Computed values

O(2×1)/Mo(110) with threefold-hollow adsorption at θ_O = 0.5, surface Mo atom (bonded to O and 10 Mo, and to N of the adsorbate; 0.9 Å below the adsorbate-free surface's top heavy atom; one of 2 alike) beside reacted Hf(NMe2)4 (split into C6H18HfN3 (on Mo and O) and C2H6N (on Mo)), coverage 0.89 per nm²
functional: r²SCAN ΔSCF on r²SCAN+rVV10 geometries
remark: its lab check passed, but had no case like this; other products may be lower
Mo 3d5/2 binding energy (referenced to the Fermi level, calibrated to one measured line): 228.01 eV
Mo 3d5/2 binding energy shift relative to the substrate peak: 0.12 eV
Mo 3d5/2 core-level shift excluding final-state screening, relative to the same line of the substrate: 0.29 eV
final-state component of the Mo 3d5/2 CLS (referenced to the substrate line): -0.17 eV